Calculated properties

compound; system; theory; remark; result
Sn grain-boundary diffusion in the (10-12)[1-210] symmetric tilt GB of HCP Ru; -; r²SCAN; this method missed its lab check; "energy of substitutional Sn above the most favourable Sn configuration there 0.00 eV; energy of substitutional Sn paired with an Ru-site vacancy, relative to the lowest-energy Sn state there 0.90 eV"
reaction Al(CH3CH(CH2)CH3)(MeCp)* → Al(CH3CH(CH2)CH3)* + (MeCp)* on Al-terminated D023-ZrAl3(110); -; RPBE//rev-vdW-DF2; "no saddle, as the path falls straight to the products; the top lies below the separated reactants or products"; energy of the highest point on the proposed path relative to the adsorbed reactant -0.13 eV
TiO2 in the rutile structure with Pb on 1 of the Ti sites and F on 2 of the O sites in 16 formula units; lowest arrangement found, stress-free, space group C2, the ideal rutile cell's axes a ≤ b; r²SCAN+rVV10; "not checked against measurements; the rutile cell can't hold a distortion that may lower it; undoped rutile TiO2 comes out much too soft; includes local shifts around the defects"; "mean Ti polar displacement along the a axis 0.004 Å; mean Ti polar displacement ⟨u_b⟩ 0.004 Å; average c-axis polar displacement of titanium atoms 0.000 Å"
SiO2 on strained Si0.75Ge0.25(001) lattice-matched in plane to Si; "O atom (bonded to 2 Si at 1.62 to 1.66 Å with an angle of 129°; 5.2 Å from the defect's centre; 0.8 Å into the amorphous SiO2 from the interface) at interstitial H (charge 0; spin moment 1 μB; 0.9 Å into the amorphous SiO2 from the interface) in a stack"; HSE06 ΔSCF; "atoms' shifts narrowly missed their lab check; one small model of the interface; the alloy is an ordered stand-in; the mean of any spin-split line"; oxygen 1s binding energy minus its average over the interior of the amorphous SiO2 lacking the defect -1.17 eV
Rh(Me-amd)(CO)2 adsorbed on Rh(111) precovered with 1.9 Me-amd per nm²; 1.57 nm² cell, Me-amd: N,N'-dimethylacetamidinate; optB88-vdW//rev-vdW-DF2; "the same calculation in rev-vdW-DF2 missed its lab check on clean surfaces; a ligand is bound by another atom than usual; it binds differently on the clean surface"; coverage-induced change in adsorption energy from the clean surface (positive if weaker) 0.08 eV
bare alpha-Al2O3 (0001); F atom (bonded to Ti) of intact adsorbed TiF4, coverage 0.73 per nm²; PBEsol ΔSCF on r²SCAN+rVV10 geometries; "not checked against measurements; partly dissociated, with a bond stretched by over 18%; less sure, as electrons probably drifted into a level that the hole pulls down"; E_B(F 1s) − E_B(F 1s, F bonded to Ti in TiF4 gas) -3.29 eV
W substituting for Cu at the coincidence interface of Al-terminated θ-CuAl2(001) with two sheets of graphene; one solute atom per 1.08 nm², matched at 3:20 surface cells, rotated by 15°, graphene strained by 3.5% and -0.4%; rev-vdW-DF2; "the same calculation in r2SCAN missed its lab check; an idealized interface, with no sites tried inside the graphene"; Rice-Wang strengthening energy per solute atom (positive = strengthening, negative = embrittling), solute remaining on the CuAl2 surface -0.02 eV
an O vacancy with added N near the interface of amorphous Al2O3 on amorphous InGaZnO4; 0.6 Å into the amorphous Al2O3 from interface 1; HSE; "one site in one model; the passivant doesn't stay bonded at the defect; its depth differs with its charge; this method missed its lab check"; isotropic HFCC (14N) of the atom with the largest spin population, charge state +4 43.6 MHz
polar orthorhombic (Pca21) Hf0.5Zr0.5O2 with Tb on 6.25% of the cation sites and compensating vacancies on 1.56% of the O sites; stress-free, one quasi-random Hf15Zr15Tb2O63 cell, single domain, axis 1 the long one and 3 along the polarization as counted from fluorite; r²SCAN; not checked against measurements; "piezoelectric stress coefficient e33 -1.31 C/m2; piezoelectric stress coefficient e31 -1.59 C/m2; piezoelectric stress coefficient e32 -1.60 C/m2; piezoelectric stress coefficient e15 -0.25 C/m2; piezoelectric stress coefficient e24 0.64 C/m2"
Si–N bond-breaking reaction between H3PO4 and Si(OH)3-NHSiH3 (silicon nitride in the cluster approximation) under aqueous conditions; 6 further explicit waters, etchant at 1 mol/L, associative path; PBE0-D3(BJ)/SMD//B3LYP-D4; "this method missed its lab check; ωB97M-V's Si-N barriers are far below those from measured etch rates"; "effective activation Gibbs energy at 25 °C (maximum rise above the lowest preceding minimum, reactants included) 38.4 kJ mol⁻¹; log10(k_Eyring/s⁻¹) per bond at 25 °C with 1 mol/L etchant 6.1"
one Ru atom adsorbed on free-standing monolayer graphene with a pentagon-heptagon grain boundary of tilt angle 21.8°; -; r²SCAN+rVV10; not checked against measurements; barrier to cross the sheet from its most stable binding site 4.83 eV
the reaction SiCl2I2* → SiCl2I* + I* on Co/Si-terminated CoSi2(110); -; r²SCAN+rVV10//rev-vdW-DF2; not checked against measurements; reaction energy E_rxn, non-interacting separate adsorbates -1.74 eV
antiferrodistortive TiSrO3; Pt_Ti, charge -1, spin 1/2, about C1 symmetry, nucleus: Ti with 6 O at 1.81 to 2.06 Å, 3.94 Å from the atom with the most spin; PBEsol on HSE06 geometries; "not checked against measurements; some of the distortion may be the host's own"; quadrupole coupling constant eQV_zz/h for titanium-47 -30.1 MHz
aqueous reaction C6H16Si4 (SMILES C1[SiH]2C[SiH]3C[SiH]1C[SiH](C2)C3) + HF → C6H17FSi4 (SMILES C[SiH]1C[SiH]2C[SiH](F)C[SiH](C1)C2); undissociated molecules at 1 mol/L in pure water, no explicit solvent; LC-ωPBE-D3(BJ)/SMD//B3LYP-D4; "checked against only a few measurements; the continuum hydrates HF too weakly"; Gibbs free energy of reaction at 25 °C -88.6 kJ mol⁻¹
SnSSe-over-SnS2 heterostructure (Se-Sn-S upward) with a top-layer displacement of 5/12 along the long cell diagonal relative to AbC CaB stacking; sites lettered from the bottom, anions in capitals, strained to a common lattice, AbC AbC is at 1/3; r²SCAN+rVV10; not checked against measurements; "E_rel (reference: AbC AbC stacking) 9.92 meV per unit cell; interlayer distance between facing atomic planes 3.200 Å; electrostatic potential jump from the vacuum below to the vacuum above -251.4 mV"
N on Si's site near the interface of nitrided SiO2 on Si(001); 2.6 Å into the Si from interface 1; HISS; "one site in one model; shallow levels aren't counted; includes a wider rearrangement of the stack; its rebonding leaves an atom further out short of a bond"; "thermodynamically stable charge state with the Fermi level at the Si valence band maximum 1 e; q(E_F = E_C), Si -1 e"